First-principles data

We ran r2SCAN on an O atom (bonded to 1 Ga and 2 Zn; 3.08 Å from the defect) at an O vacancy holding one H (charge -1; as H on metal; the missing O was bonded to 3 In; nearest metals In at 1.9 Å, In at 1.9 Å, In at 2.0 Å, Zn at 2.9 Å and Ga at 3.5 Å) in melt-quenched amorphous InGaZnO4 (quench rate 3 K/ps) (remark: not checked against measurements; a learned potential made the glass; metals trap two of the electrons, and in HSE06 such forms are almost never as stable as charge +1; includes a lasting rearrangement of the glass; without the cell's charged background, about 0.2 eV higher per unit of positive charge; with the core hole its sign may differ) and found that its initial-state O 1s binding-energy shift (relative to its element's mean in the defect-free film) is -0.20 eV and its initial-state O 1s binding-energy shift (relative to the same atom without the defect) is 0.10 eV.